Calculated properties

| formula | space group | functional | result |
|---|---|---|---|
| tetragonal CoMnRh₂ | P4/mmm, No. 123 | r2SCAN meta-GGA | d ln M/d ln V 0.37; B 192 GPa |
| monoclinic Ba₂I₆Mn | P2₁/c, No. 14 | r²SCAN+U+rVV10 | mean Bader charge on barium atoms 1.52 e; mean Bader charge on manganese atoms 1.21 e; mean Bader charge on iodine atoms -0.71 e |